First-principles data

DFT-r2SCAN run on tetragonal LaVO4 (space group I41/amd), (101) surface finished: adsorption energy of H2O = -1.04 eV
DFT-r2SCAN run on Ba2Ta2O7 (space group Cmcm), (001) surface (remark: with the H2O split) finished: adsorption energy of H2O = -2.19 eV
DFT-r2SCAN run on (010) orthorhombic Mg3V2O8 surface (space group Cmce) finished: adsorption energy of H2O = -1.08 eV